Calculated properties

thermal Ru ALD on the Ru(10-11) surface with Ru(PhEt)(1,3-CHD) precursor followed by H2O co-reactant, doses: 10 Pa for 2 s then 100 Pa for 10 s, with 5 s purges, PhEt: ethylbenzene, chd: 1,3-cyclohexadiene by a mean-field microkinetic model on optB88-vdW//rev-vdW-DF2 (worse than guessing on published processes) (remark: this model missed its lab check; the model has no sink for the precursor's carbon, so any that stays limits growth) → lowest temperature of the ALD window (scanned from 50 to 400 °C) 350 °C
thermal ALD of Rh on Rh(211) from Rh(acac)(cod), then HCOOH, doses: 10 Pa for 2 s then 100 Pa for 10 s, with 5 s purges, acac: acetylacetonate, cod: 1,5-cyclooctadiene by a mean-field microkinetic model on rev-vdW-DF2 (worse than guessing on published processes) (remark: this model missed its lab check; every site acts as a step edge in the model; the precursor already loosens a ligand as it lands; the model has no sink for the precursor's carbon, so any that stays limits growth; the precursor may go on decomposing, so the real window may end far lower; the film may be impure) → lowest temperature of the ALD window (scanned from 50 to 400 °C) 350 °C